Simulation summary

1. MnFePdNi (P2/m): GGA-PBEsol (remark: not the ground state) net moment 1.8 μB/atom
2. triclinic SbAsSe4 (P-1, No. 2): rev-vdW-DF2 volume 27 Å³/atom
3. trigonal Pb5Se4Te (P-3m1, No. 164): GW (G₀W₀@r2SCAN) calculated smallest direct gap 1.224 eV
4. cubic BeZrIrAl (P-43m, No. 215): r2SCAN meta-GGA density of states within about 0.4 eV of the Fermi level 0.439 states/eV per atom, energy relative to the F-43m order 134.9 meV/atom
5. cubic PuAl3 (Pm-3m, No. 221): SevenNet-l3i5 (machine-learned potential) (remark: not the ground state) volume 18 Å³/atom
6. C16H4F6P2S2 (P-1): r2SCAN meta-GGA (remark: doubtful: it includes the strain energy of another functional's geometry) energy of formation -0.4 eV/atom
7. tetragonal Zn3S2Se (P-4m2, No. 115): GGA-PBEsol volume 20 Å³/atom
8. cubic TiIrCoRu (F-43m, No. 216): WC net moment 0.8 μB/atom
9. Pt2Ni3IrAl6 (Amm2): PET-OMat-S (machine-learned potential) energy of formation -0.8 eV/atom
10. rhombohedral CoCu6 (R-3m, No. 166): MACE-MPA-0 (machine-learned potential) volume 12 Å³/atom
11. Ga4SnSb2Te (Fmm2), Fmm2 order: PET-MAD-S 1.6 (machine-learned potential) volume 30 Å³/atom
12. trigonal Re4Se5Te3 (P3m1, No. 156): vdW-DF2 density of states within about 0.4 eV of the Fermi level 0.828 states/eV per atom
13. tetragonal ScAl2Ga2N5 (I-4m2, No. 119), +1% isotropic strain within the (001) plane: MACE-MPA-0+D3(BJ) (machine-learned potential) energy relative to the unstrained cell 1.314 meV/atom, mean in-plane stress, positive in tension 1.786 GPa
14. monoclinic MgZnSSe (Pm, No. 6), +1.6% isotropic strain within the (001) plane: GGA-PBEsol energy relative to the unstrained cell 3.677 meV/atom, mean in-plane stress, positive in tension 1.708 GPa
15. hexagonal LaNiSb (P6_3/mmc, No. 194), +3.6% isotropic strain within the (10-10) plane: GGA-PBEsol volume 24 Å³/atom
16. monoclinic ReSnTeS2Se (Cm, No. 8), -3% isotropic strain within the (010) plane: r2SCAN meta-GGA longest distance from S to its first shell of neighbours 2.585 Å, strain normal to the (010) plane 1.067 %
17. tetragonal InAg6Al (P4/mmm, No. 123): GGA-PBEsol density of states within about 0.2 eV of the Fermi level 0.256 states/eV per atom
18. Hg2ZnS3 (P-3m1): PET-OMAD-S (machine-learned potential) (remark: without LO-TO splitting) top optical phonon 253 cm-1
19. orthorhombic MgCd2Te3 (Imm2, No. 44): GGA-PBEsol volume 34 Å³/atom
20. W2NbS5Te (P3m1): DFT-LDA density of states within about 0.2 eV of the Fermi level 0.286 states/eV per atom
21. trigonal NbWS2Se2 (P-3m1, No. 164): PBEsol+DMFT calculated band gap 0.0 eV
22. trigonal MgHgS2 (P3m1, No. 156): PET-MAD-S 1.6 (machine-learned potential) bulk modulus 56 GPa
23. rhombohedral TaNb3Mo3Al (R3, No. 146): PBEsol+DMFT largest lasting moment of a d shell in the paramagnet 0.091 μB, largest instantaneous moment of a d shell 1.768 μB, mass enhancement of the quasiparticles 1.093
24. Ta4Nb3W (P4/mmm): r2SCAN meta-GGA volume 18 Å³/atom
25. orthorhombic TiTa2CoAl8 (Pmm2, No. 25): r2SCAN meta-GGA volume 15 Å³/atom
26. LaCo4Si (Cmmm): r2SCAN meta-GGA density of states within about 0.2 eV of the Fermi level 1.041 states/eV per atom, spin polarisation near the Fermi level -49.81 %, largest spin moment on one atom 1.369 μB
27. monoclinic Ni2AgCu2Al5 (C2/m, No. 12): SevenNet-0 (machine-learned potential) lowest optical phonon at the zone centre (negative if imaginary) 57.39 cm⁻¹
28. cubic MgIrRhAl (F-43m, No. 216), +3% isotropic strain within the (001) plane: r2SCAN meta-GGA density 9.986 g/cm³, mean distance to the nearest neighbour 2.656 Å, shortest distance from Rh to its first shell of neighbours 2.656 Å, longest distance from Rh to its first shell of neighbours 2.656 Å, strain normal to the (001) plane -1.903 %
29. tetragonal FeCu12In3 (P4/mmm, No. 123), +1.5% strain applied along the [100] axis: GGA-PBEsol volume 13 Å³/atom
30. rhombohedral LiF2H (R-3m, No. 166), +4.5% biaxial strain in (11-20), no Poisson relaxation: HSEsol calculated band gap 9.9 eV
31. trigonal CsK5Sb2 (P3m1, No. 156): SCAN+rVV10 volume 44 Å³/atom
32. Sr2Ca4SeTe5 (C2/m): GGA-PBEsol hole mass (harmonic mean over directions) 0.324 m_e